PBEsol predicts that the (10-10) surface of Hf6NiSe2 in P-62m (19.0 Å film) has a surface energy of 1.43 J/m2. r2SCAN gives cobalt substituting for nickel (Co_{Ni}) in triclinic Ti5Ni4P4 in No. 2 (1 of 8 replaced) a density of states within about 0.4 eV of the Fermi level of 0.667 states/eV per atom.